Q: What does DFT-PBEsol give for an In_Ge center (4-fold site) in Ge3 N8 Sn3 (R-3m, #166) (1 in every 6 substituted) (remark: doubtful)?
A: The total spin magnetic moment of the cell is 0.937 μ_B.